Simulation summary

perfect crystal of bcc Mo, tension normal to (321) at 0 K, lateral lattice fixed, no shear, smallest cell so no slip is possible, tensile stress positive by RPBE → σnn(ε = 33.75%) 39.8 GPa, σnn(ε = 34.5%) 39.7 GPa, σnn(ε = 36%) 39.6 GPa, σnn(ε = 39%) 39.1 GPa, σnn(ε = 42%) 38.4 GPa